Within PBEsol on HSE06 geometries, Ga on Si's site next to S on C's site in 4H-SiC (P63mc) (4H polytype, charge 0, spin 1/2, on the hexagonal site of C and the hexagonal site of Si, about C1 symmetry, nucleus: S with 3 Si at 2.16 to 2.19 Å and 1 Ga at 2.28 Å, part of the defect, 2.19 Å from the atom with the most spin) (remark: may not be the lowest state of this charge; the cell is far too small for this state; sensitive to the k-mesh) is found to have a ³³S nuclear quadrupole coupling constant of 5.55 MHz and a Voronoi spin population of the atom of 0.024 electrons.